Compound; Symmetry; Functional; Remark; Result; experimental value
tetragonal CaMgPt2Al; I-4m2; DFT-PBEsol; -; resistivity ρ at 300 K 9.4 uOhm cm; -
Ga3PSb2; Imm2; DFT (r2SCAN); without LO-TO splitting; highest Γ-point phonon frequency 351 cm^-1; -
Sc2Se3; R-3c; DD-RSH-CAM+SOC; -; calculated band gap 2.10 eV; Sc2Se3 (Fddd): band gap = 2.13 eV
orthorhombic Ba5CaSr3Mg3; Cmm2; DFT-PBEsol; -; volume 45.8 Å^3/atom; -
tetragonal YInN2; I-42d; DFT (r2SCAN); -; volume 16.9 Å^3/atom; -
CaAgO2; C2/m; MACE-MPA-0 (machine-learned potential); doubtful; Debye temperature from elastic constants 309.7 K; -
tetragonal Ba2GeO4; I4/mmm; hybrid DFT (HSE06); -; calculated direct gap E_g,dir 4.561 eV; -
half-Heusler ScAuPb; -; TM; -; heat of formation -0.47 eV/atom; -